Calculated properties

Nb₂Cr [I4/mcm] / HSE06 / compression modulus: 198 GPa
Hf2ZrTi3N6 [C2/m], +1.6% uniaxial strain along [100] / rev-vdW-DF2 / N(E) within ~0.4 eV of EF: 0.402 states/eV per atom